Simulation summary

- CH3F adsorbed on the α-cristobalite SiO2 (101) surface (4.9 single silanols nm⁻²), adsorbed as the whole molecule, 0.61 per square nanometre: r2SCAN+rVV10 shortest hydrogen bond (O-H···F, from the surface's H to the acceptor) 1.77 Å, largest change in C-F bond length on adsorption 0.026 Å, largest change in C-H bond length on adsorption -0.004 Å